First-principles data

Crystal  Case  Functional  Remark  Result
adsorbed CF2CCHC(CF2)O on θ-CuAl2(101) with mixed Al/Cu termination  -  RPBE//rev-vdW-DF2  the same calculation in rev-vdW-DF2 missed its lab check  formation energy relative to H2O(g), CH4(g), HF(g) and H2(g) 10.80 eV
the gas-phase ion-pair formation e⁻ + ZnCl2(NHMe2) → ZnCl2⁻ + HNMe2⁺ + e⁻  -  CCSD(T)//ωB97X-D3(BJ)  not checked against measurements  thermochemical threshold at 0 K 8.44 eV
dissociation of adsorbed SiH3Cl into adsorbed SiH2Cl and adsorbed H on the Si-terminated (011) surface of PtSi (b < a < c setting) precovered with 17.7 Pt per nm²  surface cell area 1.58 nm²  optB88-vdW//rev-vdW-DF2  the same calculation in rev-vdW-DF2 missed its lab check on clean surfaces' barriers; the path may rise further; only an estimate, as no saddle converged; further bonds break past the saddle; the top lies below the separated reactants or products  ETS − E(gas-phase reactant) -0.66 eV
reaction of ZrH3Cl with H2 to form ZrH4 and HCl in the gas phase  -  CCSD(T)//ωB97X-D3(BJ)  the same calculation in ωB97M-V missed its lab check on transition metals' reaction enthalpies  298 K reaction enthalpy 217.0 kJ mol⁻¹